Task: estimate the HSE result for a Si dangling bond (backed by three Si) near the interface of nitrided SiO2 on Si(001) (1.4 Å into the Si from interface 1) (remark: one site in one model; one charge is only metastable; this method failed its lab check).
Answer: +1/0 trap level above the silicon valence band edge -0.08 eV, trap level depth Ec − Et for the +1/0 transition, relative to Ec of silicon 1.20 eV, Fermi level above the amorphous SiO2 VBM at which charge states +1 and 0 have equal formation energy 3.74 eV and E_CBM(a-SiO2) − ε(+1/0) 3.73 eV

Q: What does r²SCAN give for N-vacancy defect near the interface between Si3N4 and Si(111) (3.6 Å into the amorphous Si3N4 from interface 2, at a site bonded to 3 Si) (remark: one site in one model; one charge is only metastable; the glass itself may hold the carrier; includes a wider rearrangement of the stack; its rebonding leaves an atom further out short of a bond; not converged with the cell's size; the same calculation in HSE06 missed its lab check)?
A: The +3/+1 trap level above the silicon valence band edge is -0.51 eV and the +1/-1 trap level above the silicon valence band edge is 0.87 eV.

Task: estimate the HSE result for Si dangling bond with two Si and one O back bonds near the Si(001)/Al2O3 interface (0.6 Å into the Si from interface 2, the lower (001) face of Si against Al2O3) (remark: one site in one model; this method failed its lab check).
Answer: +1/0 trap level above the silicon valence band edge 0.31 eV and 0/-1 trap level above the silicon valence band edge 0.51 eV

Q: What does HSE give for interstitial H near the interface of Hf0.5Zr0.5O2/SiO2 on Si(001) (0.3 Å into the amorphous SiO2 from interface 4, the lower (001) face of Si against SiO2, bonded to 1 O at charge +1, bonded to 1 Si at charge -1) (remark: one site in one model; one charge is only metastable; this method missed its lab check)?
A: The +1/0 trap level above the silicon valence band edge is 1.28 eV, the trap level depth Ec − Et for the +1/0 transition, relative to Ec of silicon is -0.16 eV, the Fermi level above the amorphous Hf0.5Zr0.5O2 VBM at which charge states +1 and 0 have equal formation energy is 4.57 eV, the E_CBM(a-Hf0.5Zr0.5O2) − ε(+1/0) is 0.74 eV, the Fermi level above the amorphous SiO2 VBM at which charge states +1 and 0 have equal formation energy is 5.06 eV and the E_CBM(a-SiO2) − ε(+1/0) is 2.41 eV.

Task: estimate the TASK result for a Si dangling bond (backed by three Si, a centre of the Pb family) near the interface of SiO2-covered Si(110) capped with HfO2 (0.9 Å into the Si from interface 1, the upper (110) face of Si against SiO2) (remark: one site in one model; one charge is only metastable; the same calculation in HSE06 failed its lab check).
Answer: 0/-1 trap level above the silicon valence band edge 1.19 eV

Task: estimate the HISS result for a silicon vacancy (V_Si) in the vicinity of the Si(001)-HfO2 interface (0.3 Å into the Si from interface 1, the upper (001) face of Si against HfO2, at a site bonded to 2 O + 2 Si) (remark: one site in one model; a metastable level in HSE06; includes a wider rearrangement of the stack; not converged with the cell's size; the same calculation in HSE06 missed its lab check).
Answer: -1/-2 trap level above the silicon valence band edge 1.20 eV

Task: estimate the HISS result for a silicon vacancy (V_Si) in the vicinity of the Si(001)-Si4O5N2 interface (5.0 Å into the Si from interface 2, at a site bonded to 4 Si) (remark: one site in one model; a metastable level in HSE06; a nearby site is lower; a lower state of another sort isn't counted; the same calculation in HSE06 missed its lab check).
Answer: +1/0 trap level above the silicon valence band edge 0.11 eV

Task: estimate the HSE result for a near-interface Si vacancy in a pseudomorphic Si0.5Ge0.5/Si(001) heterostructure (3.4 Å into the Si from interface 1, at a site bonded to 4 Si) (remark: one site in one model; the defect moves or rebonds away from this site; this method missed its lab check).
Answer: -1/-2 trap level above the silicon valence band edge 0.85 eV and trap level depth Ec − Et for the -1/-2 transition, relative to Ec of silicon 0.28 eV